Calculated properties

Compound	Symmetry	Case	Functional	Result
SiGe	P$\bar{6}$m2	-	LDA	calculated E$_g$ (direct) 0.435 eV
anticotunnite Li$_2$O	-	at a pressure of 12 GPa	HSE	calculated E$_g$ (direct) 8.773 eV; direction-averaged hole mass m$_h$ (harmonic mean) 1.403 m_0
In3Al2P3Sb2	Imm2	-	evGW0@r²SCAN	calculated E$_g$ (direct) 1.236 eV
Be$_4$MgSSe$_4$	R3m	+1% (10$\bar{1}$0) biaxial strain	GW (G₀W₀@r²SCAN)	calculated E$_g$ (direct) 4.266 eV
InGaSTe	Ima2	at 4.5 GPa	HISS+SOC	calculated E$_g$ (direct) 0.444 eV; direction-averaged hole mass m$_h$ (harmonic mean) 0.210 m_0
Cd$_2$BeTe$_2$Se	Cm	cell parameters taken from BeZn$_2$Te$_2$Se	PBEsol+U	calculated E$_g$ (direct) 0.962 eV
AsOF	Cc	at a pressure of 2 GPa	LDA	calculated E$_g$ (direct) 3.986 eV
GaNa$_2$BO$_4$	I$\bar{4}$	-	LDA	calculated E$_g$ (direct) 4.041 eV
Pb$_2$BaTl$_2$Te$_4$	C2/m	-	HSE	calculated E$_g$ (direct) 1.186 eV
ScLuCs$_2$Se$_4$	R$\bar{3}$m	-	vdW-DF-cx	calculated E$_g$ (direct) 2.029 eV
In5SbAlP7	R3m	-	HSE	calculated E$_g$ (direct) 0.929 eV
alpha-CO	P2$_1$3	-	HSE	calculated E$_g$ (direct) 7.891 eV